First-principles data

We ran rev-vdW-DF2 on MeNH2 adsorbed on Ir(111), with a quarter layer of O in fcc hollows (2×2) (coverage 0.98 per nm², intact) and found that its shortest bond length between an N atom of the adsorbate and an Ir atom of the surface is 2.16 Å.